DFT results

formula	symmetry	case	theory	remark	result
orthorhombic Mg1 Te1(010) slab	Pmmn	14.0 Å thick layer	HSE06 hybrid DFT	-	mean NN distance 2.767 Å; geometric slab thickness excluding atomic radii 11.77 Å; shortest interatomic distance d_min 2.729 Å
orthorhombic Bi2 Ca1 Nb1 O8(010) slab	Cmmm	3.6 Å thick layer	HSE06 hybrid DFT	doubtful: it includes the strain energy of another functional's geometry	surface energy per unit area 1.08 J m-2
hexagonal N2 W1 Zr1	P-6m2	neutral W antisite on the Zr site, 32 atoms per supercell, pure elements as reference	DFT (PBEsol)	-	formation energy E_f 3.30 eV
monoclinic As1 Cu1 Fr1	C2/m	-	DFT (PBEsol)	-	wavenumber of the lowest-lying optical phonon at the Brillouin zone centre (negative if imaginary) 25.96 cm^-1
hexagonal Cr1 O2 Sn1	P6₃/mmc	neutral Sn monovacancy, calculated in a cell of 32 atoms	r2SCAN+rVV10	doubtful	density of electronic states g(E) within roughly 0.4 eV on either side of the Fermi level 0.149 states/eV per atom; spin polarization near the Fermi level 29.40 %
tetragonal C2 Cl1 Cs1 N2 Ni1	I4/mmm	Au dopant on a Ni site (next to 4 C), substitution level 1/4	DFT (PBEsol)	-	highest spin moment of any atom 1.236 μ_B
SrSnS2	Pmn21	(010) surface, 11.8 Å film	HSE12	doubtful: it includes the strain energy of another functional's geometry	surface energy per unit area 0.34 J m-2
tetragonal C1 Ca1 Ge2 Mo2	P4/mmm	neutral Mo monovacancy, 24 atoms per supercell, pure elements as reference	r2SCAN meta-GGA	-	formation energy E_f 2.92 eV